Task: estimate the PBE result for NaBaPO4 (space group I-4).
Answer: ρ 3.76 g cm⁻³ and cohesion energy 5.24 eV per atom
Measurements on NaBaPO4 (phase not stated) find a density of 4.27 g/cm³ (Eu-doped).

Q: What does HSE06 give for KHAs2O6 (space group C2)?
A: The calculated minimum direct energy gap is 5.30 eV and the ρ is 2.48 g cm⁻³.

Task: estimate the r2SCAN result for RaYMn2O5 (space group P2221).
Answer: maximum local moment m_max 3.46 μB, net magnetization 0.00 T and energy by which FM order is favored over the best competing order -44 meV per magnetic atom

Q: What does r2SCAN+U give for Zn4Ni3O8 (space group I4/mmm)?
A: The calculated VBM–CBM gap is 0.88 eV.

Task: estimate the r2SCAN result for ThMnSbN (space group P4/nmm).
Answer: calculated VBM–CBM gap 0.62 eV

Q: What does r2SCAN give for L21 ScCo2Si?
A: The formation energy is -0.53 eV per atom.

Q: What does HSE06 give for Na2CuBi intermetallic (space group Cmcm)?
A: The calculated VBM–CBM gap is 0.92 eV.

Task: estimate the r2SCAN result for CaBiO2Br (space group I4mm).
Answer: formation energy -2.12 eV per atom

Task: estimate the HSE06 result for AgInTe2 (space group Fd-3m).
Answer: calculated VBM–CBM gap 0.00 eV
When AgInTe2 (chalcopyrite, I-42d) is measured, the band gap is 0.96 eV.

Q: What does r2SCAN give for the rubidium iron fluoride RbFe2F6 (space group Imma)?
A: The maximum local moment m_max is 3.76 μB, the net magnetization is 0.00 T, the absolute value of the spin polarization at EF is 0.0 % and the energy by which FM order is favored over the best competing order is -44 meV per magnetic atom.

Q: What does r2SCAN+rVV10 give for W2Be10C7 (space group R-3m)?
A: The formation energy is -0.24 eV per atom.

Q: What does r2SCAN give for the rhenium osmium boride ReOs3B2 (space group P3m1)?
A: The shear modulus μ is 235.4 GPa and the tensile modulus is 587 GPa.

Task: estimate the r2SCAN result for the yttrium osmium silicide YOsSi (space group Pnma).
Answer: formation energy -0.73 eV per atom

Task: estimate the GW (G₀W₀@r2SCAN) result for the strontium molybdenum oxide Sr3MoO6 (space group P21/c) (start: r²SCAN).
Answer: calculated VBM–CBM gap 4.13 eV

Task: estimate the r2SCAN result for the potassium tantalum selenide K2Ta3Se9 (space group Cm).
Answer: magnetic moment per atom 0.00 μ_B/atom

Q: What does r2SCAN give for ZrNb5Ru4 intermetallic (space group P2/m) (NM calculation)?
A: The formation energy is -0.35 eV per atom.